Task: estimate the r2SCAN+rVV10 result for K3MnSc3Te8 (No. 166).
Answer: formation energy from the elements -1.22 eV per atom

Task: estimate the r2SCAN+rVV10 result for RbTlMgCl4 (No. 11).
Answer: effective electron mass at 5° to the a direction 0.57 m0, electron effective mass along the b axis 0.58 m0 and electron effective mass at 5° from the normal to the ab plane 3.7 m0